Zn3CdP8 in P1
functional: hybrid DFT (HSE06)
remark: doubtful: it includes the strain energy of another functional's geometry
mixing enthalpy with respect to Pna21 CdP2 and Pna21 ZnP2: 9.957 meV/atom

ZnCdP4 in Pc
functional: hybrid DFT (HSE06)
remark: doubtful: it includes the strain energy of another functional's geometry
mixing enthalpy with respect to Pna21 CdP2 and Pna21 ZnP2: 14.16 meV/atom